First-principles data

Within DFT-PBEsol, monoclinic ordered In0.6Ga0.4N [Cm] is found to have a shortest distance from In to its first shell of neighbours of 2.133 Å and a longest distance from In to its first shell of neighbours of 2.176 Å. Within r²SCAN+D3(BJ), monoclinic ordered InTe0.5Se0.5 [Cm] is found to have a shortest distance from In to its first shell of neighbours of 2.651 Å and a longest distance from In to its first shell of neighbours of 2.839 Å. In3GaN4 [Cm] was studied in DFT-PBE, where its shortest distance from In to its first shell of neighbours equals 2.134 Å and its longest distance from In to its first shell of neighbours equals 2.223 Å. monoclinic Al2Ga3InN6 [Cm] was studied in DFT-PBE, where its shortest distance from In to its first shell of neighbours equals 2.110 Å and its longest distance from In to its first shell of neighbours equals 2.176 Å.